DFT results

formula, symmetry, case, method, remark, result, measured
CsSe3S3, #2, -, r2SCAN+rVV10, -, shear modulus 4 GPa; Young's modulus 11 GPa, -
magnesite (magnesium carbonate), #167, (10-14) face, r2SCAN+rVV10, -, VBM depth below vacuum (semi-local functional) 7.61 eV; electron affinity χ from a semilocal functional 1.80 eV, -
TlHfO5As, #76, -, r²SCAN, -, average volume per atom 17 Å3/atom, -
Dy-Co-Sn compound Dy2Co2Sn, #71, (0 0 1) face, RPBE, -, RPBE ΔE_ads(*N) -1.20 eV, -
zinc vanadium oxide (ZnV2O4), #88, -, r2SCAN+U, -, maximum magnetic moment on an individual atom 1.50 μB; saturation magnetisation μ_0M_s 0.00 T; E(lowest non-FM order) − E(FM) -27 meV per magnetic atom, ZnV2O4 (Fd-3m): ordered moment = 0.8 μB (for V)
Ta2Fe3AlSb, Pnma, -, r²SCAN, -, ΔE vs. competing phases 101 meV/atom, -
ScMg2BTe, P4/mmm, -, r2SCAN+rVV10, -, E_form -0.4 eV atom⁻¹, -
Zr4C3O, #221, -, r²SCAN, -, bulk modulus B0 234 GPa, -
Pd-Cu-Ag-Au compound Pd3Cu21Ag2Au10, #123, -, r²SCAN, -, average volume per atom 14 Å3/atom, -
AgLaOTe, #129, -, G0W0 from r2SCAN (with r2SCAN's spin-orbit coupling added), -, theoretical minimum direct band gap (G0W0+SOC) 2.46 eV; theoretical minimum direct gap minus fundamental gap from G0W0 with spin-orbit coupling 0.00 eV, -
Sc-Fe-Co compound Sc3FeCo8, #160, -, r²SCAN, -, maximum magnetic moment on an individual atom 3.19 μB; saturation magnetisation μ_0M_s 0.98 T; magnitude of the spin polarisation P at the Fermi energy 66 %; E(lowest non-FM order) − E(FM) 34 meV per magnetic atom, -
Ga8CuNa7Si16O48, #5, -, r²SCAN, -, average volume per atom 10 Å3/atom, -
Sc2FeRu2Al, Cmcm, (110) surface, r²SCAN, -, surface energy σ 2.1 J m⁻², -
gadolinium magnesium zirconium oxide (Gd2MgZrO6), #73, (1 1 0) face, "band alignment (HSE06, as a correction to r2SCAN)", from the mean of two faces 1.3 eV apart, "HSE06 conduction band offset relative to GaAs 2.72 eV; hole barrier height Φh from GaAs (HSE06) 1.03 eV; HSE06 barrier min(Φe, Φh) for injection from GaAs at the most stable surface 1.03 eV", -
Ho-Sc-Os compound HoScOs4, #186, -, r²SCAN, -, shear modulus 55 GPa; Young's modulus 153 GPa, -
NiAs2O4, P42/mbc, -, r2SCAN+U, -, mass per unit volume 4.70 g/cm3; ΔE vs. competing phases -40 meV/atom, -